According to DFT-r2SCAN, the (102) surface of Pr2AuP3 (space group Pnma) (remark: perhaps lowered by a distortion) has a surface energy of 0.9 J/m².